CoPO4 (cobalt(III) phosphate) (space group #20) by r2SCAN+U -> mean Bader charge on cobalt atoms 1.79 e, mean Bader charge on phosphorus atoms 3.89 e, mean Bader charge on oxygen atoms -1.42 e
PaNF (space group R-3m) by r2SCAN meta-GGA -> mean Bader charge on protactinium atoms 2.51 e, mean Bader charge on nitrogen atoms -1.68 e, mean Bader charge on fluorine atoms -0.82 e
Cr5Te4Se4 (space group C2/m) by r2SCAN meta-GGA -> elastic constant C46 -3.5 GPa
YRhAl5 (space group P4/mmm) by r2SCAN meta-GGA -> worst-axis ρ_0λ 26.8 ×10⁻¹⁶ Ω m²
MgNiPd6 (space group P4/mmm) by r2SCAN meta-GGA -> calculated density 10.3 g/cc
yttrium nickel telluride Y3NiTe (space group #12) by r2SCAN+rVV10 -> magnetic moment 0.00 μB/atom
BaRuO4F (space group #2) by r2SCAN meta-GGA -> shortest Ru–O distance 1.71 Å, shortest Ba–F distance 2.53 Å
intermetallic Ba2ZnAl7 (space group #115) by r2SCAN meta-GGA -> unscreened Drude plasma energy 3.62 eV, unscreened plasma energy (minimum over polarisation directions) 1.81 eV, lowest plasmon energy 11.85 eV, solar absorptance of an opaque sample 41 %, light transmittance τ_v of a 10 nm layer 14 %, hyperbolic bandwidth 0.00 eV